compound  case  theory  formed Ti-O bond length in the final state (FS) [Å]
hydroxylated α-cristobalite SiO₂(101) with 4.9 single silanols per nm²  reaction O-SiMe3* + Ti(OiPr)4 → O-Ti(OiPr)3* + SiMe3(OiPr) (inhibitor's displacement; following O-H* + SiMe3(NMe2) → O-SiMe3* + HNMe2; the grafted Si is bonded to one O of the surface), 1.63 nm² cell  r2SCAN+rVV10  1.83